Calculated properties

Formula	Symmetry	Case	Method	Remark	Result
MoN (molybdenum nitride)	No. 62	one P atom captured by the Mo monovacancy, P next to 3 N, including the vacancy's formation, P taken from P2 gas, removed Mo referred to the pure element	r²SCAN	not checked against measurements; the defect's cell may have distorted, which slightly raises its energy	dissolution energy neglecting zero-point vibrations 2.68 eV; dissolution energy including zero-point vibrational energy 2.72 eV
the reaction SiICH2CHCH2* → SiCH2CHCH2* + I* on Co/Si-terminated CoSi2(110)	-	-	rev-vdW-DF2	this method missed its lab check; the surface itself rearranges	activation energy (E<sub>a</sub>) relative to the adsorbed reactant state 0.49 eV
β-Si3N4	P63/m	C on Si's site next to Ti on Si's site, net spin 0 μB at charge -2 and 1 μB at charge -3, in a metastable form at charge -3	HSE06 + one-dimensional multiphonon theory	the spin is unsure; the repulsion is overstated; such values missed their lab check badly, and real capture can be far faster	direct MPE electron capture cross section at room temperature (initial charge -2) 2.6e-20 cm²; direct MPE electron capture cross section at 150 K (initial charge -2) 8.8e-22 cm²; direct MPE electron capture cross section at 450 K (initial charge -2) 1.2e-19 cm²; C<sub>n</sub> (300 K, direct multiphonon capture, defect charge q = -2 before capture) 3.6e-13 cm³/s; E<sub>a</sub> of the electron capture cross section around 300 K, defect initially in charge state -2 0.11 eV
(111) surface of silicon with every outermost atom terminated by a single hydrogen atom	-	etch step (*Si)3Si(CH3) + HF(g) → (*Si)2SiF(CH3) + *SiH (HF breaking the Si-Si back bond), 1.15 nm² cell	transition-state theory on r2SCAN+rVV10	this method missed its lab check on barriers; a lower path may exist	log10 of the reaction rate per free site in s⁻¹ from the gas phase at 1 Torr and 25 °C -26.2; log10 of the reaction rate per free site in s⁻¹ from the gas phase at 1 Torr and 250 °C -13.7; log10 of the reaction rate per free site in s⁻¹ from the gas phase at 1 Torr and 600 °C -6.9; decadic logarithm of the barrier-crossing rate constant in s⁻¹ from the adsorbed state at 25 °C -20.2; decadic logarithm of the barrier-crossing rate constant in s⁻¹ from the adsorbed state at 250 °C -6.7
the reaction MoH2(NH3)Cp2* → MoH2Cp2* + NH3* on Mo/N-terminated β-Mo2N(001)	-	-	RPBE//rev-vdW-DF2	an adsorbate's ring lies on the surface, and has nearly left its metal; the barrier may be far too high, as the path may not begin at the reactant's lowest pose	activation energy (E<sub>a</sub>) relative to the adsorbed reactant state 0.72 eV
additional O atom in a-Cu<sub>50</sub>Zr<sub>50</sub>	-	mean over cells, without zero-point energy	r²SCAN	not checked against measurements; a site's energy may be too low, if the glass itself settled; a most stable site has a host atom moved to another place, and a lower one may have been missed; a learned potential made the glass	dissolution energy per atom from gaseous triplet O<sub>2</sub> at the most stable site -5.85 eV
hydroxylated anatase TiO2(001), with 4.7 terminal OH per nm²	-	I atom (in I3Ti; bonded to Ti; accepting an H bond from O; one of 3 alike) of the adsorbed product of the step O-H* + TiI4 → O-TiI3* + HI, coverage 0.78 per nm²	r2SCAN ΔSCF on r2SCAN+rVV10 geometries	its lab check passed, but had no case like this; the real surface's full reconstruction is left out; the product may have lower forms	I 3d5/2 core-level binding energy (CLBE, from the surface's pre-adsorption vacuum level, aligned to one measured peak) 624.37 eV
wurtzite AlN	-	S substitutional on N next to an Al vacancy defect, net spin 1 μB at charge -1 and 0 μB at charge -2	DD-r2SCAN	such values missed their lab check	emission FWHM at 0 K for electron capture in charge state -1 0.58 eV; free-to-bound emission linewidth at 0 K (hole capture in charge state -2) 0.57 eV
monoclinic ZrO<sub>2</sub>	-	C substitutional on O next to a Si substitutional on Zr, charge -1, spin 1/2, on the O site with 4 Zr at a mean 2.21 Å, about C1 symmetry, nucleus: Zr with 6 O at 2.07 to 2.31 Å and 1 C at 2.57 Å, 2.57 Å from the atom with the most spin	DD-PBE0 on HSE06 geometries	this charge is never the stable one; the isotropic part is numerically unsure by about 3 MHz; the isotropic part lacks core polarization	isotropic hyperfine parameter a for zirconium-91 -11.9 MHz
hydroxylated monoclinic HfO2(001), with 7.6 bridging OH per nm²	-	recoil ejection of H from the surface, kick along the outward normal to the H atom, which has 1 H-O bond to the surface and is outermost, 1.06 nm² cell at 0 K, one trajectory after a recoil of 6.641 eV	r2SCAN molecular dynamics	-	peak retarding force on the recoiling hydrogen atom 5.32 eV/Å; height of the H atom above its initial position when the force peaks 0.71 Å; trajectory angle to the surface normal upon detachment of the hydrogen 56 deg; lateral kinetic energy of the H atom as it clears the surface 0.84 eV; lattice kinetic energy as the departing H atom clears the slab 0.08 eV; Δr<sub>max</sub> of the slab atoms as the ejected H comes clear 0.18 Å
aqueous conversion of [MoO3(HPO4)]²⁻ (tetrahedral, singlet, ligand bound by 1 phosphoryl O, protonated at phosphoryl O) to [MoO2(PO4)(OH)(H2O)]²⁻ (octahedral, singlet, ligand bound by 2 phosphoryl O)	-	balanced by liquid water; ligand, in any protonation state: phosphate	ωB97M-V/SMD//B3LYP-D4 with 12 explicit outer waters and a learned potential's vibrations	not checked against measurements; unsure by about 10 kJ/mol	standard-state Gibbs free energy change (25 °C) 14.0 kJ/mol
HCO adsorbed on Mo(110) precovered with 2.9 (CH3)3CN per nm²	-	1.75 nm² cell	r2SCAN+rVV10//rev-vdW-DF2	the same calculation in rev-vdW-DF2 missed its lab check on clean surfaces; the clean surface's cell may differ in width	change in adsorbate binding energy from the clean surface (positive = weakened, negative = strengthened) 0.43 eV
amorphous indium gallium zinc oxide with an atomic ratio of In:Ga:Zn = 1:4:1	-	O atom (bonded to 3 Ga; 2.79 Å from the defect) at an O vacancy (charge +2; the missing O was bonded to 2 Ga and 1 Zn; nearest metals Ga at 2.1 Å, Ga at 2.4 Å, Ga at 2.8 Å, Ga at 3.0 Å and Zn at 3.2 Å)	HSE06 on r2SCAN geometries	such values missed their lab check; a learned potential made the glass	oxygen-17 quadrupolar coupling C_Q 5.87 MHz
intermetallic ScAl	No. 221	Nb diffusion by exchange with a vacancy, on Sc's site, paired with a vacancy of Sc	r²SCAN	-	Bader charge on Nb at the saddle point -0.52 e; magnetic moment of Nb at the transition state 0.41 Bohr magnetons; saddle-point relaxation volume -6.7 Å^3; minimum Nb-Al distance at the transition state 2.63 Å
amorphous In-Zn oxide (In:Zn = 5:1)	-	21 O atoms (those within 4 Å of the defect) at an O vacancy with one H 3.7 Å away (charge -1; as H on metal; the missing O was bonded to 3 In; the metals nearest to the vacant site are In at 1.9 Å, In at 2.0 Å, In at 2.4 Å, In at 2.7 Å and Zn at 4.0 Å)	r²SCAN	not checked against measurements; a learned potential made the glass; the structure isn't a minimum in HSE06; it may ionize in a larger cell; metals trap two of the electrons, and in HSE06 such forms are almost never as stable as charge +1; without the cell's charged background, about 0.2 eV higher per unit of positive charge	mean O 1s binding energy shift in the initial-state approximation, relative to the same atoms without the defect -0.07 eV
all-amorphous Al<sub>2</sub>O<sub>3</sub>-on-SiO<sub>2</sub> stack	-	Si atom (bonded to 1 H at 1.46 Å and 3 O at 1.59 to 1.69 Å; bonded to the added H; 0.1 Å into the amorphous Al2O3 from the interface) at an O vacancy with added 2 H (charge +2; 0.4 Å into the amorphous Al2O3 from the interface) in a stack	PBEsol ΔSCF on HSE06 geometries	atoms' shifts narrowly missed their lab check; one small model of the interface; includes a wider rearrangement of the stack; the frozen core made Si's shifts 12% too large in test molecules; includes this model's interface dipole	Si 2p BE shift (reference: mean peak position inside the amorphous SiO<sub>2</sub>, defect absent) 0.30 eV; Si 2p ΔBE (initial-state part, ref. mean BE inside a-SiO<sub>2</sub> without the defect) 0.57 eV; final-state contribution to the Si 2p core-level shift relative to the mean line inside defect-free amorphous SiO<sub>2</sub> -0.27 eV
clean (110) GaP	-	reaction Bi(CH3)3(g) → Bi(CH3)2* + CH3* (dissociative adsorption; Bi(CH3)2 goes to the P atom and CH3 to the Ga atom) at two bonded surface atoms (bare Ga and bare P), 1.25 nm² cell	r2SCAN+rVV10	-	μ<sub>z</sub>(TS) − μ<sub>z</sub>(initial surface) per cell with z pointing out of the surface 0.70 e Å; change in the supercell dipole normal to the surface (positive outward), products adsorbed vs. before the step 0.43 e Å
O-enriched TiN(001)/monoclinic ZrO<sub>2</sub>(010)/TiN(001) heterostructure (O excess of 5.5 nm⁻²)	-	Ti atom (bonded to 5 N at 1.96 to 2.16 Å and 1 O at 2.16 Å; bonded to the added O; 2.2 Å into the electrode from the electrode's other outer plane) at O on N's site (4.3 Å into the electrode from the electrode's outer plane) in a stack	PBEsol ΔSCF on r2SCAN geometries	atoms' shifts narrowly missed their lab check; one small model of the interface	Ti 2p3/2 core-electron binding energy (CEBE) from the Fermi level, with one-line calibration to experiment 455.73 eV; Ti 2p XPS chemical shift from the mean line of the electrode interior in the defect-free stack 0.24 eV; initial-state contribution to the Ti 2p core-level shift relative to the mean line position inside the electrode without the defect 0.32 eV; screening contribution to the Ti 2p binding-energy shift, referenced to the average inside the electrode of the defect-free stack -0.08 eV
intermetallic PtAl<sub>2</sub>	No. 225	La substitutional on Pt	r²SCAN	-	net Bader charge of lanthanum 1.47 e; μ(La) 0 Bohr magnetons; trace of the relaxation volume tensor 9.0 Å^3; minimum La-Pt distance 2.84 Å; minimum La-Al distance 3.21 Å
Mo<sub>3</sub>Si (molybdenum silicide)	No. 223	P interstitial, under 1 bar of P2, if no compound forms	r²SCAN	not checked against measurements	common logarithm of the equilibrium P-to-host atom ratio in solid solution at 100 °C -65.1; common logarithm of the equilibrium P-to-host atom ratio in solid solution at 400 °C -37.9; common logarithm of the equilibrium P-to-host atom ratio in solid solution at 800 °C -25.2
α-quartz SiO<sub>2</sub>	No. 154	Al substitutional on Si next to a Zr substitutional on Si, net spin 2 μB at charge +1 and 1 μB at charge 0, in a metastable form at charge +1	HSE06	the same atoms are lower as another defect; such values missed their lab check	ħΩ (charge +1, +1/0 configuration coordinate) 24 meV; Franck–Condon relaxation energy in charge state 0 after a vertical transition from charge state +1 1.29 eV; Huang–Rhys S of the final charge state 0 after a vertical transition at the geometry of charge state +1 39; ħΩ (charge 0, +1/0 configuration coordinate) 26 meV; emission FWHM at 0 K for electron capture in charge state +1 0.61 eV
Hf(NMe2)4 adsorbed on bare ZrN(100)	-	coverage 0.73 per nm², intact	vdW-DF2	the same calculation in r2SCAN+rVV10 missed its lab check	adsorbate binding energy E<sub>b</sub> (more negative = stronger binding) -2.32 eV
amorphous Si<sub>40</sub>C<sub>44</sub>H<sub>60</sub> (SiC:H, [H] = 42 at.%)	-	reaction Si-H + HBr → Si-Br + H2 of one molecule with one Si-H bond, mean over 3 typical bonds	rev-vdW-DF2 on r2SCAN+rVV10 geometries	barely checked against measurements; the glass is a bond-switching model; probably about 0.2 eV too low, to judge by coupled cluster on molecules; a higher saddle may lie on the way; at some sites it includes a lasting rearrangement of the glass	transition-state energy relative to the gas-phase molecule and pristine glass 1.56 eV
hydrogen loss from adsorbed SiH<sub>3</sub>CH<sub>3</sub> (SiH<sub>3</sub>CH<sub>3</sub>* → SiH<sub>2</sub>CH<sub>3</sub>* + H*) on the Si-terminated C54-TiSi<sub>2</sub>(111) slab carrying 10.3 preadsorbed CH<sub>3</sub>/nm²	-	1.36 nm² cell	harmonic transition-state theory on RPBE//rev-vdW-DF2	the surface itself rearranges; the layer rearranges into a lower form than its reference; the layer has a lower arrangement that the search missed; the barrier may be too high, as the path starts above the reactants' lowest state; counts from the reactant's rearranged layer; may include a further rebuilding of the surface; the reactant is unbound in this method, so this means little	log₁₀ of the forward rate constant k<sub>f</sub> (s⁻¹) at 200 °C -23.5; log₁₀ of the forward rate constant k<sub>f</sub> (s⁻¹) at 300 °C -17.6; log₁₀ of the forward rate constant k<sub>f</sub> (s⁻¹) at 400 °C -13.4